When WS2 (R3m) is measured, the smallest direct gap is 2.06 eV (3R, 77 K, A exciton transition energy, exciton binding not added). When 3R-WS2 (space group R3m) is calculated with LDA+SOC, the calculated lowest direct bandgap is 1.544 eV. When Mg1 O6 Si2 Zn1 (space group C2/c, #15) is calculated with r2SCAN+D3(BJ), the calculated lowest direct bandgap is 4.927 eV.